Computed values

Crystal; Symmetry; System; Functional; Remark; Result
CH3C(CH3)NH* → CH3C(CH2)NH* + H* on Hf/N-terminated HfN(100); -; -; optB88-vdW//rev-vdW-DF2; "the same calculation in rev-vdW-DF2 missed its lab check; the barrier may be far too high, as the path may not begin at the reactant's lowest pose"; "intrinsic activation energy of the surface step, from the adsorbed reactant 1.03 eV; TS energy vs. gas-phase reactant -0.96 eV"
H-Ge(110) surface with each top Ge atom singly terminated; -; etch step (*Ge)(*GeH)2Ge• + CF4(g) → (*Ge)(*GeH)2GeF + CF3(g) (the dangling bond taking F from CF4), 1.36 nm² surface cell; HSE06-D3(BJ)//r²SCAN+rVV10; its k-points omit Γ, so the gap may be too wide; vacuum-referenced energy of the slab's lowest unoccupied state after reaction and desorption of any volatile product -2.88 eV
tetragonal TiSrO3; -; hydrogen interstitial adjacent to magnesium replacing titanium, charge 0, spin 1/2, about C1 symmetry, nucleus: O with 2 Ti at 1.92 to 2.05 Å and 2 Sr at 2.66 to 2.69 Å, 2.55 Å from the atom with the most spin; r²SCAN on HSE06 geometries; "this charge is never the stable one; some of the distortion may be the host's own; in a test radical the isotropic part was over 25% off the all-electron value"; "a_iso(¹⁷O) -26.0 MHz; ¹⁷O dipolar hyperfine coupling T (A∥ = a_iso + 2T) -25.3 MHz"
hydroxyl-covered anatase TiO2(001) with a terminal OH density of 4.7 × 10¹⁴ cm⁻²; -; "surface O atom (bonded to 2 Ti, and to Ti of the adsorbate; 0.8 Å below the adsorbate-free surface's top heavy atom) beside intact adsorbed TiCl4, surface coverage 0.78 nm⁻²"; r²SCAN ΔSCF on r²SCAN+rVV10 geometries; "its lab check passed, but had no case like this; the real surface's full reconstruction is left out; a bond of the surface opens"; "E_B(O 1s) (adsorbate-free surface E_vac = 0, calibrated to one experimental line) 536.28 eV; O 1s CLS relative to the substrate component 0.63 eV; ΔBE_initial(O 1s) vs. substrate peak 0.40 eV; O 1s XPS shift due to final-state effects, measured from the substrate's own peak 0.23 eV"
clean NiAl(110); -; "C atom (bonded to H, 2 C and Mg; one of 5 alike) of adsorbed MgCp2 (with a ligand detached from its metal), surface coverage 1.08 nm⁻²"; RPBE ΔSCF on r²SCAN+rVV10 geometries; "its lab check passed, but had no case like this; partly dissociated, with a bond stretched by over 18%"; E_B(C 1s) (E_F = 0, calibrated to one experimental line) 284.20 eV
ordered Hf0.5Zr0.5O2; Pc; magnesium replacing hafnium adjacent to carbon replacing oxygen, polar orthorhombic phase, Hf and Zr in alternate (001) planes, charge -1, spin 1/2, on the O site with 2 Hf and 1 Zr at a mean 2.11 Å, about C1 symmetry, nucleus: Zr with 6 O at 2.06 to 2.44 Å and 1 C at 2.31 Å, 2.31 Å from the atom with the most spin; DFT-HSE06; the isotropic part lacks core polarization; ⁹¹Zr dipolar hyperfine term T (A∥ = a_iso + 2T) -4.30 MHz
SiH3 adsorbed on Si-terminated tetragonal MoSi2(112) precovered with 2.4 (CH3)3CN per nm²; -; surface cell area 1.65 nm²; RPBE//rev-vdW-DF2; "the same calculation in rev-vdW-DF2 missed its lab check on clean surfaces; the clean surface's cell may differ in width"; E_ads − E_ads(clean surface), positive if weaker 0.79 eV
Nb3 cluster on freestanding monolayer MoS2 with one in 16 top S atoms missing; -; most stable configuration found, no reaction with the surface; DFT-PBEsol; "the same calculation in r2SCAN+rVV10 missed its lab check; rests on an intact structure that is metastable against reacting with the surface; the flat form isn't level"; per-atom energy with the bulk metal as zero 2.00 eV
the gas-phase protolysis Ni(CH2CHCH2)Cp + H2O2 → Ni(OOH)Cp + CH3CHCH2; -; -; ωB97X-D3(BJ); -; "entropy of reaction at 298 K and 1 bar 43.2 J/(mol K); change in zero-point energy on reaction -3.1 kJ/mol"
β-Ga2O3; C2/m; germanium replacing gallium adjacent to carbon replacing oxygen, charge 0, spin 1/2, on the Ga site with 4 O at a mean 1.84 Å and the O site with 3 Ga at a mean 1.87 Å, about C1 symmetry, nucleus: O with 1 Ge at 1.79 Å and 2 Ga at 1.98 to 2.03 Å, 2.97 Å from the atom with the most spin; PBEsol on HSE06 geometries; the sign means little, as η is near 1; ¹⁷O C_Q 5.41 MHz
Ta diffusion along the coincidence interface between Mo (110) and the Ti-terminated (111) face of TiN; -; 14:13 supercell match, relative rotation 0.8°, with the strain (0.2% and -2.7%) applied to TiN; DFT-r2SCAN; "this method missed its lab check; an idealized interface"; "ΔE_sub of Ta relative to the most stable Ta state there 0.00 eV; energy of the Ta–vacancy complex on Mo sites above the most stable Ta configuration there 2.86 eV"
gas-phase dissociative electron attachment e⁻ + WO2(NEt2)2 → WO(NEt2)2⁻ + O; -; -; ωB97M-V//ωB97X-D3(BJ); not checked against measurements; reaction threshold energy from thermochemistry at 0 K 6.73 eV
bare Mo(110); -; "band of the symmetric stretch of H bonded to Mo and Si (mixed with the antisymmetric stretch of H bonded to Mo and Si; 2 modes per cell) at the reacting site after the step SiH3(NiPr2) → SiH3* + NiPr2*, 1.1 nm² cell"; r²SCAN+rVV10; the product may have lower forms; fraction of the band's vibrational character from the assigned motion 67 %
Si2N2O; Cmc21; vacancy of O next to interstitial H, charge +1; DFT-r2SCAN; "such values missed their lab check; the H fills the vacancy; the frozen core may make Si's shifts 10 to 20% too large"; "Si 2p core-electron binding energy shift ΔCEBE referenced to defect-free bulk (initial-state model, mean of 2 atoms at a distance of 1.7 Å from the defect centre) 1.18 eV; Si 2p core-electron binding energy shift ΔCEBE referenced to defect-free bulk (initial-state model, mean of 2 atoms at a distance of 3.4 Å from the defect centre) 0.68 eV; initial-state ΔBE(Si 2p) vs. defect-free crystal (single atom at r = 3.6 Å from defect center) 0.66 eV"
N on O's site near the interface of amorphous Al2O3 on amorphous InGaZnO4; -; 0.6 Å into the amorphous InGaZnO4 from interface 2, at a site bonded to 1 Al + 1 Ga + 1 In; DFT-HSE06; "one site in one model; the glass itself may hold the carrier; includes a wider rearrangement of the stack; not converged with the cell's size; an unsure charge correction; its depth differs with its charge; this method missed its lab check; includes rebonding"; mass-weighted structural difference between the equilibrium geometries in charge states +5 and +1 34.4 amu^½ Å
the gas-phase dissociative ionization e⁻ + AsCl2(SMe) → AsCl2 + SMe⁺ (rearranged) + 2 e⁻; -; -; r²SCAN-D4//ωB97X-D3(BJ); not checked against measurements; reaction threshold energy from thermochemistry at 0 K 10.40 eV
baddeleyite-type HfO2; -; indium replacing hafnium adjacent to fluorine replacing oxygen, charge -1, spin 1/2, on the O site with 3 Hf at a mean 2.08 Å, about C1 symmetry, nucleus: O with 3 Hf at 2.11 to 2.20 Å and 1 In at 2.29 Å, 2.29 Å from the atom with the most spin; PBEsol on HSE06 geometries; this charge is never the stable one; "a_iso(¹⁷O) -36.4 MHz; ¹⁷O dipolar hyperfine coupling T (A∥ = a_iso + 2T) -2.73 MHz; ¹⁷O C_Q 0.62 MHz; site spin magnetisation (Voronoi-cell integration) 0.034 electrons"
wurtzite ZnO:La with 4.17% cation-site substitution and 2.08% of cation sites vacant for charge compensation; -; zero external stress, single Zn45La2O48 SQS cell, concerted ferroelectric switching via layered hexagonal geometry; HSE06 on r²SCAN+rVV10 geometries; -; calculated band gap E_g (at the transition state) 2.71 eV
BHF2(a) → BF2(a) + H(a) on the Pt(111) facet; -; -; r²SCAN+rVV10//rev-vdW-DF2; not checked against measurements; Δ_rE for separately adsorbed species -1.57 eV
cubic BN; -; hydrogen replacing nitrogen, net charge -2, off-centre H in the optimised geometry, akin to an interstitial with an adjacent vacancy; r²SCAN + T-matrix; "not checked against measurements; the defect's scattering is probably a little low; a charged defect's resonance can depend on the cell's size"; lowest phonon resonance frequency (sharp or broad resonance) in the scattering phase shifts 14 THz
As dangling bond (backed by two Ga and one Al) with Se in place of the As near the interface of Al2O3 on As-terminated GaAs(001); -; within GaAs at 1.0 Å from interface 2, formed by Al2O3 and the lower GaAs(001) surface terminated by arsenic; DFT-HSE06; "one site in one model; not checked against measurements"; passivation reaction energy (negative if exothermic) exchanging atoms with trigonal Se and grey As (Fermi level at mid-gap of GaAs) -0.61 eV
ordered Mg0.25Zn0.75Se; P-43m; tungsten replacing zinc, ordered alloy; DD-RSH-CAM; -; "shortest W–Se separation, defect charge -1 2.53 Å; off-center displacement of W (charge state -1) 0.44 Å"
bimolecular gas-phase exchange Co(CH2CHCH2)(CO)3 + BCl3 → CoCl(CO)3 + BCl2CH2CHCH2; -; -; r²SCAN-D4 on a saddle from the learned potential OrbMol-v2; "not checked against measurements; DFT didn't confirm this saddle"; triplet-path TS energy relative to the isolated reactants (electronic, no ZPE) 152.5 kJ/mol
the gas-phase ion-pair formation e⁻ + La(NEtMe)2(OH) → La(NEtMe)(OH)⁺ + NEtMe⁻ + e⁻; -; -; r²SCAN-D4//ωB97X-D3(BJ); not checked against measurements; reaction threshold energy from thermochemistry at 0 K 7.28 eV